DFT results

Q: What does DD-PBE0 on HSE06 geometries give for a Mg_{Si} center in c-silicon (charge 0, spin 1, about C3v symmetry, nucleus: Si with 4 Si at 2.35 to 2.36 Å, 5.81 Å from the atom with the most spin, mean of 6 alike) (remark: the isotropic part lacks core polarization)?
A: The Fermi-contact hyperfine coupling a for silicon-29 is -2.68 MHz and the anisotropic part b of the silicon-29 hyperfine interaction (where A∥ = a + 2b) is -1.16 MHz.